Simulation summary

Within r2SCAN+rVV10, glassy Ta16.8Ti11.2Bi3.1O68.9 (remark: a learned potential made the glass) is found to have a vibrational specific heat (harmonic, T = 100 K) of 0.145 J/g·K, a vibrational specific heat (harmonic, T = 150 K) of 0.217 J/g·K, a vibrational specific heat (harmonic, T = 200 K) of 0.273 J/g·K, a vibrational specific heat (harmonic, T = 250 K) of 0.315 J/g·K, a vibrational specific heat (harmonic, T = 300 K) of 0.347 J/g·K and a vibrational specific heat (harmonic, T = 400 K) of 0.388 J/g·K. Within DFT-r2SCAN, non-crystalline iron-aluminum-boron (68 at.% Fe, 5 at.% Al and 27 at.% B) (remark: a learned potential made the glass) is found to have a vibrational specific heat (harmonic, T = 100 K) of 0.231 J/g·K, a vibrational specific heat (harmonic, T = 150 K) of 0.341 J/g·K, a vibrational specific heat (harmonic, T = 200 K) of 0.412 J/g·K, a vibrational specific heat (harmonic, T = 250 K) of 0.459 J/g·K, a vibrational specific heat (harmonic, T = 300 K) of 0.491 J/g·K and a vibrational specific heat (harmonic, T = 400 K) of 0.529 J/g·K. glassy Si/La-doped Ta2O5 (12 cation % Si and 9 cation % La) was studied in r2SCAN+rVV10 (remark: a learned potential made the glass), where its vibrational specific heat (harmonic, T = 100 K) equals 0.136 J/g·K, its vibrational specific heat (harmonic, T = 150 K) equals 0.198 J/g·K, its vibrational specific heat (harmonic, T = 200 K) equals 0.245 J/g·K, its vibrational specific heat (harmonic, T = 250 K) equals 0.282 J/g·K, its vibrational specific heat (harmonic, T = 300 K) equals 0.309 J/g·K and its vibrational specific heat (harmonic, T = 400 K) equals 0.347 J/g·K. Within r2SCAN+rVV10, glassy Si28.4La8O53.5N10.2 (remark: a learned potential made the glass) is found to have a vibrational specific heat (harmonic, T = 500 K) of 0.692 J/g·K and a vibrational specific heat (harmonic, T = 600 K) of 0.732 J/g·K. Within r2SCAN+rVV10, glassy Si22.2Ca16.7O61.1 (remark: a learned potential made the glass) is found to have a vibrational specific heat (harmonic, T = 500 K) of 0.911 J/g·K and a vibrational specific heat (harmonic, T = 600 K) of 0.958 J/g·K. Within r2SCAN+rVV10, glassy Al15.5Sn12.7Zn11.5O60.2 (remark: a learned potential made the glass) is found to have a vibrational specific heat (harmonic, T = 500 K) of 0.598 J/g·K and a vibrational specific heat (harmonic, T = 600 K) of 0.622 J/g·K. Within r2SCAN+rVV10, amorphous Hf60Ti40 oxide (remark: a learned potential made the glass) is found to have a vibrational specific heat (harmonic, T = 100 K) of 0.138 J/g·K, a vibrational specific heat (harmonic, T = 150 K) of 0.213 J/g·K, a vibrational specific heat (harmonic, T = 200 K) of 0.273 J/g·K, a vibrational specific heat (harmonic, T = 250 K) of 0.318 J/g·K, a vibrational specific heat (harmonic, T = 300 K) of 0.351 J/g·K and a vibrational specific heat (harmonic, T = 400 K) of 0.394 J/g·K. glassy Al22.3Mg12.7Y8.8O50N6.2 was studied in r2SCAN+rVV10 (remark: a learned potential made the glass), where its vibrational specific heat (harmonic, T = 100 K) equals 0.225 J/g·K, its vibrational specific heat (harmonic, T = 150 K) equals 0.375 J/g·K, its vibrational specific heat (harmonic, T = 200 K) equals 0.502 J/g·K, its vibrational specific heat (harmonic, T = 250 K) equals 0.601 J/g·K, its vibrational specific heat (harmonic, T = 300 K) equals 0.676 J/g·K and its vibrational specific heat (harmonic, T = 400 K) equals 0.776 J/g·K.